DFT results

| crystal | system | functional | remark | ETS − E_intermediate [eV] | energy of the TS referenced to the separated reactants [eV] | reverse activation energy from an intermediate [eV] | overall activation energy with desorption included, taken as the largest climb from any state to a later one [eV] |
|---|---|---|---|---|---|---|---|
| α-quartz SiO₂(0001) with a geminal silanol density of 9.7 × 10^14 OH/cm² | etch step (*O)SiF3 + HF(g) + NH3(g) → *OH + NH3(g) + SiF4(g) (HF breaking the last Si-O back bond, with NH3 as the proton's relay; once the site has reacted with 1 HF), 1.44 nm² cell | r2SCAN+rVV10 | this method missed its lab check on barriers; a barrierless path may exist; a lower path may exist | 1.33 | -0.59 | 0.89 | 1.70 |